DFT results

* UCaBa2O6 (P2_1/c), (001) face, 2 O termination above CaU, from the bulk band edges: HSE06 CBM depth below vacuum 0.95 eV
* Al2MnTe4 (I-42m), (101) face, Te termination above Al, from the bulk band edges: HSE06 CBM depth below vacuum 4.10 eV
* HfAl2O5 (Cmcm), (100) face, HfAl2O5 termination above HfAl2O5, from the bulk band edges: HSE06 CBM depth below vacuum 0.30 eV
* c-elemental silicon, (111) face, Si termination above Si, from the bulk band edges: r2SCAN CBM depth below vacuum 4.30 eV; vs experimental value: electron affinity 4.05 eV ((111) face)
* MnCa5O6 (C2/m), (51-1) face, MnCa5O6 termination above MnCa5O6, from the bulk band edges: r2SCAN+U CBM depth below vacuum 0.13 eV
* Ir2CaBa7O12 (R32), (10-11) face, Ba termination above O, from the bulk band edges: HSE06 (remark: The ionisation energy lies outside the usual range, so it may be wrong) CBM depth below vacuum 2.28 eV
* ZnCu2SiSeS3 (Cm), (001) face, a half-occupied layer of Cu termination above Se, from the bulk band edges: HSE06 CBM depth below vacuum 2.83 eV
* calcium carbodiimide (Pnma), (011) face, N termination above CaC, from the bulk band edges: r2SCAN CBM depth below vacuum 0.63 eV
* chalcopyrite zinc tin nitride, (001) face, Sn (out of ZnSn) termination above 2 N, from the bulk band edges: r2SCAN CBM depth below vacuum 4.89 eV
* Cd2SeS (I-42d), (102) face, Cd2SeS termination above Cd2SeS, from the bulk band edges: r2SCAN+rVV10 CBM depth below vacuum 4.90 eV
* cesium fluorosulfonate (P2_1/c), (010) face, OF termination above Cs, from the bulk band edges: HSE06 CBM depth below vacuum 0.86 eV
* delafossite silver iron oxide (R-3m), (11-20) face, AgFeO2 termination above AgFeO2, from the bulk band edges: HSE06 CBM depth below vacuum 3.44 eV
* rock-salt MnTe (Fm-3m), (100) surface, ending in MnTe over MnTe, from the bulk band edges: HSE06 CBM depth below vacuum 3.61 eV
* Na2CuV2O4F6·2H2O (P2_1/c), (100) face, F termination above Na, from the bulk band edges: HSE06 CBM depth below vacuum 4.19 eV
* Al2Ag2TeSe3 (C2), (20-1) face, Ag termination above Se, from the bulk band edges: r2SCAN+rVV10 CBM depth below vacuum 3.98 eV
* Fe2BaSe3 (Pm), (100) face, Se termination above Ba, from the bulk band edges: r2SCAN+rVV10 CBM depth below vacuum 4.28 eV